Calculated properties

Compound, Space group, Theory, Remark, Total energy with respect to the C2/m structure [meV atom⁻¹]
Ta2O5, #59, MACE-MPA-0+D3(BJ) (machine-learned potential), -, -25.54
TiZrN2, #166, LAK, doubtful: it includes the strain energy of another functional's geometry, -4.30
VO2, #141, PET-OMat-S (machine-learned potential), -, 33.24
InTe, #187, r²SCAN+D3(BJ), doubtful: it includes the strain energy of another functional's geometry, -43.62